Simulation summary

Formula, Symmetry, Functional, Remark, Energy of formation [eV/atom]
trigonal AuCu3Sn4, "P-3m1, no. 164", SCAN, doubtful: it includes the strain energy of another functional's geometry, -0.10
rhombohedral Cd2Hg5Te7, "R-3m, no. 166", r2SCAN meta-GGA, -, -0.14
C15 TaV2, Fd-3m, PET-OMat-S (machine-learned potential), -, -0.12
orthorhombic Pd5Pt6Si, "Cmmm, no. 65", r2SCAN meta-GGA, -, -0.16
orthorhombic AlCuTe2, "Pmn21, no. 31", HSE06 hybrid DFT, doubtful: it includes the strain energy of another functional's geometry, -0.43
tetragonal PbSn2Te5Zn2, "I4mm, no. 107", r2SCAN meta-GGA, -, -0.24
Co3Ni2Cu, P4mm, PET-OMat-S (machine-learned potential), -, 0.05
Cs2HfF6, Fm-3m, DFT (PBEsol), -, -3.46